formula; symmetry; case; functional; avg. NN distance r_NN [Å]; height difference between the highest and lowest nuclei in the film [Å]; shortest interatomic distance d_min [Å]
ordered Mg0.5Zn0.5Te; Pna21; (0 1 0) face, 8.9-Å-thick slab; HSE06; 2.646; 7.205; 2.575